First-principles data

dissociation of CF2ClBr into CFClBr and F in the gas phase | CCSD(T)//ωB97X-D3(BJ) (remark: not checked against measurements) | BDE at 0 K: 4.86 eV
gaseous Ta(OEt), name: ethoxotantalum | ωB97M-V without VV10//ωB97X-D3(BJ) (remark: not checked against measurements) | mean electronic polarisability at zero frequency: 16.6 Å^3
bond scission of adsorbed Ta(CH3O)3 that gives Ta(CH3O)2* and CH3O* on the Si-terminated (10-12) surface of TaSi2 | RPBE//rev-vdW-DF2 (remark: this method puts whole depositions too far uphill; the surface itself rearranges) | ΔE of reaction with adsorbates at infinite separation: -0.54 eV
wurtzite ZnO in P63mc, Ca migration by the vacancy mechanism, path: the lowest for long-range travel within one plane, on Zn's site, paired with a vacancy of Zn, charge -2 | hybrid DFT (HSE06) (remark: not checked against measurements) | migration barrier Em: 1.23 eV